| formula | symmetry | theory | calculated direct band gap [eV] | calculated band gap in the presence of spin-orbit coupling [eV] |
|---|---|---|---|---|
| MgSn(BO$_{3}$)$_{2}$ | R-3 | HSE06 | 5.93 | 5.84 |
| Cs$_{2}$NaVTe$_{4}$ | Fddd | HSE06 | 1.57 | 1.54 |